Calculated properties

SrIrP (P213), As substituting for P, 25% As / PBEsol / lattice constant a 6.360 Å / mean distance from the doped site to its 3 nearest neighbours 2.398 Å / change in volume per atom 2.439 %
zirconium oxide, thin (001)-oriented layer, thickness of about 8 Å, with substitution of the outermost Zr by Hf / PBE / electron affinity 2.3 eV
WP2 (Cmc21), (010) surface, 5.6 Å film / revPBE (remark: doubtful: it includes the strain energy of another functional's geometry) / surface energy 1.3 J/m²
Mg3ZnSiGeO8 (P3m1, no. 156) / rigid-ion Morse (force field) / volume 11 Å³ per atom
Al3InSb4 (P-43m, no. 215) / PBE / volume 32 Å³ per atom
PtNi2 (Immm), (100) surface, 5.3 Å film / PBE / magnetic moment 0.7 μB per atom
A15 Nb3Pb (Pm-3n, no. 223), neutral hydrogen interstitial (H(i)), 32-atom simulation cell / LDA / density of states within about 0.4 eV of the Fermi level 1.108 states/eV per atom
HfZrAl6(100) surface (I4mm, no. 107), 9.9 Å thick film / PBE / calculated band gap 0.0 eV